Simulation summary

1. AcMnOTe2 [C2/m]: r2SCAN (remark: not the ground state) average DOS within approximately ±0.4 eV of the Fermi level 0.250 states/eV per atom, spin polarization near EF 78.26 %, maximum spin magnetic moment on a single atom 4.178 Bohr magnetons
2. ZnBi2F8 [C2/m]: HSE06 average volume per atom 15 Å^3/atom